Computed values

| Compound | Space group | Method | Remark | Magnetic moment per atom [Bohr magnetons per atom] | expt. |
|---|---|---|---|---|---|
| Mn3Co3Ga2C | P42/mmc | r²SCAN | - | 1.41 | - |
| LaNiAcO4 | I4mm | r2SCAN+U | - | 0.00 | - |
| Pd2MnLi | Fm-3m, no. 225 | r²SCAN | - | 1.16 | - |
| TiCu2Cl6 | R-3, no. 148 | HSE06 | - | 0.00 | - |
| AuLaAs2 | Amm2, no. 38 | r²SCAN | - | 0.00 | - |
| SnPO3F | Cc | r2SCAN+rVV10 | - | 0.00 | - |
| VKRb2Cl5 | P4/mmm, no. 123 | PBEsol | - | 0.00 | - |
| VMnK2Cl6 | Fm-3m, no. 225 | r2SCAN+U | - | 0.80 | - |
| low-cristobalite AlPO4 | C2221 | PBE | - | 0.00 | - |
| RuNiBa3SbO9 | P-3m1, no. 164 | r2SCAN+U | - | 0.00 | - |
| LaSBr | P21/c | r²SCAN | - | 0.00 | - |
| Bi2Ni3Se2 | R-3m, no. 166 | r2SCAN+rVV10 | - | 0.00 | - |
| CrBr2 | Pnnm | r2SCAN+U+rVV10 | - | 1.33 | - |
| Ti2Rh4Sn3 | R-3m | r²SCAN | - | 0.21 | - |
| Fe3O4 | P2/m, no. 10 | r2SCAN+U | - | 0.00 | Fe3O4 (magnetite): saturation moment per atom 0.586 μB (saturation moment per formula unit, 0 K) |
| Rb2RuTaO6 | Imm2 | r2SCAN+rVV10 | - | 0.00 | - |
| AgScP2S6 | P-31c | r2SCAN+rVV10 | - | 0.00 | - |
| GdOsB4 | Pbam | r²SCAN | the magnetic order is undecided | 0.00 | - |
| FeGdC2 | Amm2, no. 38 | r²SCAN | the magnetic order is undecided | 0.00 | - |
| HoSeF | Pnma, no. 62 | r2SCAN+rVV10 | 4f moments left out | 0.00 | - |
| Lu2O2Se | P63/mmc | rev-vdW-DF2 | - | 0.00 | - |
| Pt2IrTmB | P4mm, no. 99 | PBE | 4f moments left out | 0.00 | - |
| Ta2CaRb2O7 | I4/mmm, no. 139 | r2SCAN+rVV10 | - | 0.00 | - |
| Sr2FeO5B | Ima2, no. 46 | r2SCAN+U | - | 0.00 | - |